DFT results

With GGA-PBEsol, we obtain for Ge<sub>8</sub>Sc<sub>3</sub>Y (#21) (remark: doubtful: the cell and its end members may not have kept one structure) a mixing energy relative to YGe<sub>2</sub> and ScGe<sub>2</sub> in the I41/amd structure of 12.96 meV/atom.